Computed values

Ca2Ge3O8 [C2/m, no. 12] | HSE06 | calculated Eg 5.1 eV
Ga2Sn2O7 [I4/m, no. 87] | HSE06 | calculated Eg 3.5 eV
SnICl [Pnma, no. 62] | HSE06 | calculated Eg 3.1 eV
VTcN4H4 [Pmma, no. 51] | an optimally tuned hybrid with spin-orbit coupling | calculated Eg 1.7 eV
K3LiCuSiAs3 [P-6, no. 174], start: r²SCAN | GW (G0W0@r2SCAN) | calculated Eg 0.7 eV
GdB3O6 [Cc] | HSE06 | calculated Eg 6.5 eV
Pb7Mn2Si6O21 [R3c, no. 161] | HSE06 | calculated Eg 3.9 eV
ZrIBr [R-3m] | r2SCAN+rVV10 | calculated Eg 0.7 eV
Nb2MoO8 [Cm, no. 8] | HSE06 | calculated Eg 2.9 eV
AcGe3 [R-3m] | r2SCAN | calculated Eg 0.0 eV
HgAs2 [I4122, no. 98] | HSE06 | calculated Eg 0.0 eV
calcium chloride iodide [C2/m, no. 12] | HSE06 | calculated Eg 5.2 eV
Ti9N8 [P-31m] | r2SCAN | calculated Eg 0.0 eV
Ca2SnGeTe4 [Cm] | G0W0 with spin-orbit coupling | calculated Eg 0.7 eV
Zr2AlN [P63/mmc] | r2SCAN | calculated Eg 0.0 eV
Ba8PtHf7O24 [P-3m1, no. 164] | HSE06 | calculated Eg 4.4 eV